Computed values

[WC] rutile-type RuO2, at 3 GPa: lowest optical phonon frequency at Γ (imaginary shown as negative) = 162.8 1/cm
[GFN1-xTB (tight binding)] ordered W0.75Mo0.25Se2 [P-6m2], +1% uniaxial strain along [11-20]: volume per atom = 19.2 Å3/atom
[r2SCAN] HfSiO4 [P2], -1.5% uniaxial strain along [010]: strain-induced change in total energy = 0.796 meV atom⁻¹, uniaxial stress (+ tensile, − compressive) = -0.842 GPa
[PBEsol] InI3, sheet: lowest optical phonon frequency at Γ (imaginary shown as negative) = 38.17 1/cm